Calculated properties

Compound  System  Theory  Remark  Barrier to migrate 10 Å from its lowest site [eV]
Ge_i in amorphous La2O3  +2 charge state, average over supercells  HSE06 on r2SCAN geometries  not checked against measurements; a learned potential made the glass; a saddle is unconfirmed; a lower path may be missing; the glass settles at the lowest site, which raises the barrier  6.26
an extra Ir atom in amorphous GeSe  charge 0, mean over cells  DD-PBE0 on r2SCAN geometries  not checked against measurements; a learned potential made the glass; charge or spin leaves the guest in some cells; an electronic state is unsure; a saddle is unconfirmed; a lower path may be missing  2.64
In_i in amorphous TiO2  +3 charge state, average over supercells  HSE06 on r2SCAN geometries  not checked against measurements; a learned potential made the glass; a lower path may be missing  3.04
Ir_i in amorphous SrTiO3  0 charge state, average over supercells  DD-PBE0 on r2SCAN geometries  not checked against measurements; a learned potential made the glass  1.94
an extra Sr atom in organosilicate glass (SiCOH) with one methyl group to three Si  charge +2, mean over cells  DD-PBE0 on r2SCAN geometries  not checked against measurements; the glass is a bond-switching model  1.21
an extra Rh atom in amorphous sp²-bonded BN  charge 0, mean over cells  r2SCAN meta-GGA  not checked against measurements; the glass is a bond-switching model; the guest binds to a flaw of the glass in some cells; may be too low, as a lower state was found  1.78
Zn_i in amorphous SnO2  +2 charge state, average over supercells  HSE06 on r2SCAN geometries  not checked against measurements; a learned potential made the glass; may be too low, as a lower state was found  2.45